DFT results

Task: estimate the r²SCAN+SOC result for Li3Zn [P4/mmm].
Answer: electronic density of states near the Fermi level (within about 0.2 eV) 0.403 states/eV per atom

Task: estimate the r2SCAN result for BaPbTi3O8 (barium lead titanium oxide) [Cm].
Answer: CBM effective mass 2.22 m₀

Q: What does PBEsol give for K2Be2PAs [P-6m2]?
A: The directional harmonic mean hole mass ⟨1/mh*⟩⁻¹ is 0.357 m₀, the modulus of rigidity (Hill average) is 34.22 GPa, the Young's modulus (Voigt–Reuss–Hill average) is 81.94 GPa, the C11 is 130.8 GPa and the C12 is 30.03 GPa.

Task: estimate the PET-OMAD-S (machine-learned potential) result for MgBeGe2As4 [I-4].
Answer: bulk modulus K 61 GPa

Q: What does rSCAN give for NbSi2 [Cmcm] (+2.4% biaxial strain in the (001) plane)?
A: The electronic density of states near the Fermi level (within about 0.2 eV) is 0.396 states/eV per atom.

Task: estimate the PET-MAD-S 1.6 (machine-learned potential) result for RbN3 [R-3m].
Answer: formation energy -0.21 eV/atom
Experiment gives RbN3 (I4/mcm) a formation enthalpy of -0.0011 eV/atom (298 K).

Q: What does GFN1-xTB (tight binding) give for TaW7 intermetallic [P4/mmm] (remark: without LO-TO splitting)?
A: The highest optical phonon frequency at Γ is 251 cm^-1.

Q: What does HISS give for Ba4Y3BiO10 (barium yttrium bismuth oxide) [P1]?
A: The computed Eg^dir is 4.926 eV.

Task: estimate the WC result for LaY2Cu [P4mm] (remark: doubtful).
Answer: ⟨vF⟩ 2.655 10⁵ m/s

Task: estimate the r2SCAN result for Ta2TiSi3C6 [P3m1].
Answer: atomic volume 12.1 Å³/atom

Q: What does HSE06 give for Cd4Hg2S4TeSe [P1]?
A: The computed Eg^dir is 1.112 eV.

Q: What does HSE06 give for TaWMoRh intermetallic [P4mm]?
A: The electronic density of states near the Fermi level (within about 0.2 eV) is 0.715 states/eV per atom and the ⟨vF⟩ is 4.093 10⁵ m/s.

Q: What does LDA give for RbMgTlF4 [I4mm] (-2.4% biaxial strain in the (001) plane)?
A: The atomic volume is 14.7 Å³/atom.

Task: estimate the v2-sregTM result for CuBiOTe [P4/nmm] ([100] axis strained uniaxially by +1.5%).
Answer: computed band gap 0.00 eV
In experiments on unstrained CuBiOTe (P4/nmm), the band gap is 0.4 eV (approximate value).

Q: What does GFN1-xTB (tight binding) give for GeSi3 [C2/m]?
A: The atomic volume is 22.5 Å³/atom.

Task: estimate the PBEsol result for Ba2PI [P-3m1] (remark: doubtful: two programs disagree under PBEsol).
Answer: average lattice thermal conductivity at 300 K 1.429 W/(m·K), κL perpendicular to c at 300 K 1.617 W/(m·K), κph ∥ c at 300 K 1.053 W/(m·K) and directionally averaged lattice thermal conductivity at 300 K without isotope scattering 1.431 W/(m·K)